- Si₀.₅Ge₀.₅(100)-2×1 capped with one Cl per dimer atom, etch step (*Si)SiCl3 + HCl(g) → *SiH + SiCl4(g) (HCl breaking the last Si-Si back bond; once the site has reacted with 2 Cl2), in-plane supercell area: 1.22 nm2: RPBE//r2SCAN+rVV10 (remark: not checked against measurements; includes the strain of a crowded layer; one random arrangement of the alloy) adsorption energy E_ads prior to reaction, with negative values for exothermic adsorption 0.05 eV
- pristine monoclinic HfO₂(001), etch step *HfF + HF(g) → *HfF-F + H (on 1 O) (HF splitting its H-F bond; once the site has reacted with 1 HF), in-plane supercell area: 1.06 nm2: ωB97M-V//r2SCAN+rVV10 (remark: not checked against measurements; the surface is metastable, as it has a lower form) adsorption energy E_ads prior to reaction, with negative values for exothermic adsorption -0.33 eV, reaction energy ΔEr from the isolated reactants to the product -2.64 eV
- H-covered Ge(001)-2×1, reaction SiCl2(g) + H* → SiHCl2* (insertion in a surface bond) at a surface Ge atom, 2.56 nm² cell: rev-vdW-DF2//r2SCAN+rVV10 (remark: not checked against measurements) E_ads of the unreacted molecule (negative = bound) -0.63 eV, overall reaction energy, from the separated reactants to the product -1.87 eV
- hydroxylated monoclinic ZrO₂(-111) with 4.5 bridging OH/nm², reaction O-H* + SiMe3(NMe2) → O-SiMe3* + HNMe2 (first ligand exchange), 1.33 nm² simulation cell: HSE06-D3(BJ)//r2SCAN+rVV10 (remark: not checked against measurements) E_ads of the unreacted molecule (negative = bound) -1.03 eV, reaction energy from separated reactants to separated products -1.20 eV, energy change from separated reactants to products still adsorbed on the surface -1.71 eV, desorption energy of the gaseous product 0.52 eV
- H-terminated Si(001)-(2×1) except at the reaction site, reaction SiHCl3(g) → SiHCl2* + Cl* (dissociative adsorption; SiHCl2 goes to the P atom and Cl to the Si atom) at the two atoms of one dimer (bare Si and bare P), 2.36 nm² simulation cell: RPBE//r2SCAN+rVV10 (remark: not checked against measurements) E_ads of the unreacted molecule (negative = bound) 0.26 eV, overall reaction energy, from the separated reactants to the product 0.26 eV
- amorphous SiO2 with 4.1 Si-CH3 per nm², etch step (*O)3Si(CH3) + HF(g) → (*O)3SiF + CH4(g) (HF replacing CH3), initial bond lengths at one Si site: Si–O 1.62, 1.64, 1.67 Å, Si–C 1.85 Å, cell area 1.45 nm²: r2SCAN+rVV10 (remark: not checked against measurements; one patch of a glass that a learned potential made; one site of one small amorphous model) adsorption energy E_ads prior to reaction, with negative values for exothermic adsorption -0.44 eV
- otherwise H-covered Si(111), reaction Ge2H6(g) → GeH3* + GeH3* (dissociative adsorption) at two neighbouring top atoms (bare Si and bare Si), 1.15 nm² cell: HSE06-D3(BJ)//r2SCAN+rVV10 (remark: not checked against measurements) E_ads of the unreacted molecule (negative = bound) -0.54 eV, overall reaction energy, from the separated reactants to the product -3.05 eV
- clean Si₀.₇₅Ge₀.₂₅(001)-(2×1) surface, reaction GeH4(g) → GeH3* + H* (dissociative adsorption) at the two atoms of one dimer (bare Si and bare Si), 2.41 nm² simulation cell: HSE06-D3(BJ)//r2SCAN+rVV10 (remark: not checked against measurements; one random arrangement of the alloy) E_ads of the unreacted molecule (negative = bound) -0.69 eV, overall reaction energy, from the separated reactants to the product -2.40 eV